DFT results

transition-state theory on rev-vdW-DF2//r²SCAN+rVV10 run on Ge(001)-(2×1)-H surface with the in-plane lattice strained −3.0% from its unstrained value, reaction H* + H* → H2(g) (recombinative desorption; both atoms leave one Ge atom) with both atoms from the first of two neighbouring top atoms that aren't dimerised (GeH-H and GeH-H), cell cross-section 2.41 nm² parallel to the surface (remark: r2SCAN+rVV10 missed its lab check on barriers) finished: decadic logarithm of the kinetic constant for passing over the barrier, k in s⁻¹, at 300 °C = 1.3, decadic logarithm of the kinetic constant for passing over the barrier, k in s⁻¹, at 400 °C = 3.1, decadic logarithm of the kinetic constant for passing over the barrier, k in s⁻¹, at 500 °C = 4.5
B2GP-PLYP-D3(BJ)//ωB97X-D3(BJ) run on gas-phase dissociative ionization e⁻ + Si(NMe2)(OH) → Si(NMe2)⁺ + OH + 2 e⁻ (remark: not checked against measurements) finished: thermochemical threshold at 0 K = 11.44 eV
r²SCAN+rVV10 run on (2×2)-O_hcp/Ru(0001) at θ_O = 0.25, surface Ru atom (bonded to 9 Ru, and to O of the adsorbate; 1.2 Å below the adsorbate-free surface's top heavy atom) beside the adsorbed product of the step MoO2Cl2 → MoO2Cl* + Cl*, adsorption density 0.99 nm⁻² (remark: the product may have lower forms) finished: smallest bonded Ru–Ru distance = 2.56 Å, d_max(Ru–Ru) = 2.80 Å, Ru–O bond length to the adsorbate = 2.13 Å
r²SCAN+rVV10 run on NiAl(110) with 6.5 Cl per nm² on its terrace, etch step *NiCl + *Cl → NiCl2(g) (the Ni is an adatom, and takes Cl from the terrace), simulation cell with a 0.92 nm² cross-section parallel to the surface finished: r(Ni-Cl) at the TS, bond formed = 2.70 Å, r‡(Al-Cl), shorter of two cleaved bonds = 2.29 Å, r‡(Al-Cl), longer of two cleaved bonds = 2.93 Å, Ni-Cl separation at the saddle point (bond broken in the reaction) = 3.06 Å, lower bound on the imaginary frequency of the transition state = 84 cm^-1
r²SCAN + T-matrix and Boltzmann transport run on monoclinic HfO2 [P21/c], Na on Hf's site, charge -3, no free-carrier scattering, 1e20 defects/cm³ (remark: this method missed its lab check on dopants that give free carriers; the defect's scattering is probably a little low; the host's anharmonic force constants fit less well than usual) finished: ⟨τph-def⁻¹⟩ at 1.5 THz = 6.4 ns⁻¹, ⟨τph-def⁻¹⟩ at 2 THz = 20 ns⁻¹, ⟨τph-def⁻¹⟩ at 3 THz = 70 ns⁻¹, ⟨τph-def⁻¹⟩ at 4 THz = 88 ns⁻¹, ⟨τph-def⁻¹⟩ at 6 THz = 110 ns⁻¹, ⟨τph-def⁻¹⟩ at 8 THz = 120 ns⁻¹
B3LYP-D4/C-PCM run on SiH(OH)-Si bond cleavage on model Si(100) (edge of a Si10 cage, H caps, etchant: HF₂⁻, solvent: water), 3 additional explicit H₂O, etchant at 1 mol L⁻¹, associative reaction path (remark: this method missed its lab check; the vibrations don't confirm a saddle) finished: Gibbs free energy rise ΔG (25 °C, between the two barrier-defining points of ωB97M-V) = 76.9 kJ mol⁻¹
r²SCAN+SOC + Boltzmann transport with a constant mean free path run on La₃GaBr₃ [Pm3̄m], relaxed using the r2SCAN functional (remark: the same calculation in r2SCAN missed its lab check; without dispersion, so weakly bound layers or chains may lie too far apart) finished: normal Hall coefficient at 295 K (low field, negative for n-type conduction) = -10.9 ×10⁻¹⁰ m³/C
r²SCAN+rVV10//rev-vdW-DF2 run on the reaction CH3CHC* → CH2CHC* + H* on Ni/Si-terminated NiSi(111) (remark: the same calculation in rev-vdW-DF2 missed its lab check) finished: activation energy (Ea) relative to the adsorbed reactant state = 1.32 eV
harmonic transition-state theory on r²SCAN+rVV10//rev-vdW-DF2 run on reaction Al(dmap)Cl* → AlCl* + dmap* on Al-terminated θ-CuAl2(001), dmap: 1-dimethylamino-2-propoxide (remark: the same calculation in rev-vdW-DF2 missed its lab check on barriers; DFT didn't follow the whole path) finished: lg(k_fwd/s⁻¹) at 200 °C = 0.7, lg(k_fwd/s⁻¹) at 300 °C = 2.8, lg(k_fwd/s⁻¹) at 400 °C = 4.2, log10 of the backward rate constant in site⁻¹ s⁻¹ at 300 °C and unit coverages = 5.8
r²SCAN+rVV10 run on substrate-free TiO₂ film (tetragonal rutile, P42/mnm) with (001) orientation and 10 layers of cations, bare slab subjected to a biaxial strain of -2% (remark: not checked against measurements) finished: mean cation–O bond length for 2-coordinate O on the higher-vacuum-level side = 1.85 Å, mean net atomic charge from Bader analysis for oxygen bonded to 2 cations at the surface with the higher vacuum energy level = -1.13 e
HSE06-D3(BJ)//r²SCAN+rVV10 with a ωB97M-V cluster correction run on slab of Si(111) whose top-layer atoms are each capped with one H, etch step (*Si)SiH2(OH) + H(g) → *Si• + SiH3(OH)(g) (H• breaking the last Si-Si back bond), computational cell spanning 1.15 nm² in the surface plane (remark: not checked against measurements; a state may be no true minimum) finished: energy of reaction from infinitely separated reactants to surface-bound products prior to desorption = -1.19 eV, energy required to desorb the volatile reaction product = 0.28 eV
r²SCAN+rVV10 run on rearranged NH₂/NH-terminated amorphous Si₃N₄ after replacement of 0.9 NH₂/nm² with Cl, reaction NH2(surface) + HCl(g) → Cl(surface) + NH3(g), simulation cell with a 1.16 nm² cross-section parallel to the surface (remark: not checked against measurements; its edge-sharing tetrahedra may be unusually reactive; one patch of a glass that a learned potential made) finished: integral reaction energy at this coverage, averaged from zero coverage = -0.58 eV
r²SCAN run on 4H-SiC [P6₃mc], B_Si–V_C, hk configuration, C(h) and Si(k) sites, total magnetic moment 1 μ_B for q = 0 and 0 μ_B for q = -1 (remark: this method missed its lab check) finished: transition level ε(0/1-) measured from the VBM = 2.31 eV, transition level ε(0/1-) measured down from the CBM = 0.30 eV
r²SCAN with HSE06 band edges run on B3 AlP, Cᵢ defect (remark: a lower state may be missing; a charge may not be stable) finished: transition level ε(2+/1+) measured from the VBM = 0.23 eV, transition level ε(2+/1+) measured down from the CBM = 2.05 eV, transition level ε(1-/2-) measured from the VBM = 2.24 eV, transition level ε(1-/2-) measured down from the CBM = 0.04 eV
rev-vdW-DF2 run on reaction Ru(acac)2(CO)2(g) + SiCl4(g) + 9 H2(g) → RuSi(s) + 5 C2H4(g) + 2 CO(g) + 4 HCl(g) + 4 H2O(g), acac: acetylacetonate (remark: this method missed its lab check, putting depositions too far uphill) finished: ΔE_rxn (electronic) = 4.63 eV, reaction free energy at 200 °C with each gas at 1 bar = 1.38 eV, reaction free energy at 300 °C with each gas at 1 bar = 0.56 eV, reaction free energy at 400 °C with each gas at 1 bar = -0.23 eV
HSE06 run on wurtzite AlN with Be on 4.17% of the cation sites and Si on 4.17% of the cation sites, stress-free, one quasi-random Al44Be2Si2N48 cell (remark: the same calculation in r2SCAN+rVV10 missed its lab check) finished: electronic dielectric constant in the basal plane = 4.15, optical dielectric constant along the c-axis = 4.33
rev-vdW-DF2 run on solid Ti(C7H7)(C5H4Me) (C7H7 has SMILES C1=CC=C[CH-]C=C1), molecular crystal, space group P21/c, Z = 4 in the primitive cell, hypothetical structure based on the Zr analogue finished: volumetric mass density = 1.439 g/cc, lattice parameter along the unique axis = 7.907 Å, lowest optical phonon frequency at Γ = 20 cm^-1
rev-vdW-DF2 run on Ta(NMe2)5 adsorbed on bare cubic TaN(100), distorted, coverage 0.65 per nm², intact (remark: partly dissociated, with a bond stretched by over 18%; the thin slab distorts; the surface is metastable, as it has a lower form) finished: shortest bond from adsorbate Ta to surface N = 2.11 Å
HSE06 on r²SCAN geometries run on amorphous phase of In-Ga-Zn-O with 1:1:4 cation stoichiometry, Zn atom (bonded to 4 O; 2.66 Å from the defect) at interstitial H (charge -1; as a hydroxyl; nearest metals In at 2.5 Å, Zn at 2.7 Å, Zn at 2.7 Å, Zn at 2.7 Å and Zn at 2.7 Å) (remark: such values missed their lab check; a learned potential made the glass; metals trap two of the electrons, and in HSE06 such forms are almost never as stable as charge +1; includes a lasting rearrangement of the glass; the sign means little, as η is near 1) finished: ⁶⁷Zn quadrupolar coupling constant C_Q = -23.4 MHz
r²SCAN run on Mo [Im3̄m], Heᵢ migration, at the highest-energy saddle point for 3D diffusion, He coordinated by 3 Mo finished: lower local-mode energy ħω_⊥ of helium transverse to the path (frozen host) = 75 meV, higher vibrational energy ħω of He perpendicular to the migration path (host atoms fixed) = 79 meV
rev-vdW-DF2 run on α-cristobalite SiO₂(101) surface with 4.9 single silanol groups per nm², band of the Si-O stretch of OH bonded to Si (mixed with the motion of the slab's own bonds; bend of OH bonded to Si; the higher in wavenumber of 2 such; one mode per cell), cell covering 1.6 square nanometres finished: mean bond length ⟨r⟩ of the stretching bonds = 1.644 Å
PBEsol ΔSCF on r²SCAN geometries run on monoclinic HfO₂(010) sandwiched between TiN(001) electrodes with an excess of 7.5 O atoms/nm², N atom (bonded to 5 Ti at 1.98 to 2.42 Å; 0.3 Å into the electrode from the electrode's outer plane) in a stack (remark: atoms' shifts narrowly missed their lab check; one small model of the interface) finished: Fermi-level-referenced N 1s binding energy (calibrated with one measured line) = 396.40 eV, shift in N 1s binding energy from its average over the electrode's interior nitrogen atoms = -0.89 eV, nitrogen 1s binding energy shift excluding final-state screening, measured from the average line inside the electrode = -0.88 eV, total minus initial-state N 1s core-level shift, both referenced to the mean line inside the electrode = -0.01 eV
r²SCAN on HSE06 geometries run on InGaZnO4 [P2/m], P on O's site, Ga and Zn ordered in rows, charge 0, spin 1/2, on the O site with 2 Ga and 2 Zn at a mean 2.03 Å, about Cs symmetry, nucleus: Ga with 3 O at 1.84 to 1.90 Å and 1 P at 2.21 Å, 2.21 Å from the atom with the most spin, mean of 2 alike (remark: this charge is never the stable one) finished: ⁶⁹Ga quadrupolar coupling constant CQ = 21.2 MHz, net unpaired spin inside the atomic Voronoi polyhedron = -0.002 electrons
r²SCAN+SOC + Boltzmann transport with a constant mean free path run on CsCl-type RhGa, relaxed using the r2SCAN functional (remark: not checked against measurements) finished: transverse orbital magnetoresistance Δρ/ρ at Bλ = 100 T nm (averaged over three axes) = 0.46 %, transverse orbital magnetoresistance Δρ/ρ at Bλ = 1000 T nm (averaged over three axes) = 22 %, three-axis-averaged longitudinal orbital magnetoresistance at Bλ = 100 T·nm = 0.059 %, three-axis-averaged longitudinal orbital magnetoresistance at Bλ = 1000 T·nm = 1.3 %